Computed values

borophosphosilicate glass (BPSG) with 3 B and 2 P atoms per 14 Si atoms (Si28B6P4O75 cell), one CH4 molecule, at one cell's bottleneck, in a ring of 5 Si, 1 B, 1 P and 7 O atoms, centred 1.93 Å from the nearest atom of the undisturbed glass, closest contact H to O 2.10 Å, at the transition state | r2SCAN+rVV10 (remark: the glass is a bond-switching model) | ω_harm of the guest (highest mode, fixed host) 3290 cm⁻¹ | 2nd highest harmonic frequency from the guest-only partial Hessian 3280 cm⁻¹ | harmonic wavenumber ν̃ of the 3rd highest guest mode in a rigid glass matrix 3190 cm⁻¹ | ω_harm of the guest (4th highest mode, fixed host) 3080 cm⁻¹ | ω_harm of the guest (5th highest mode, fixed host) 1600 cm⁻¹ | ω_harm of the guest (6th highest mode, fixed host) 1570 cm⁻¹
gas-phase reaction CoCp(CO)2 + NH3 → Co(NH2)(CO)2 + CpH | ωB97M(2)//PBE0-D3(BJ) (remark: not checked against measurements; far from the other functionals; a ground state's spin is unsure) | reaction enthalpy change, ΔH_rxn (298 K) 363.2 kJ/mol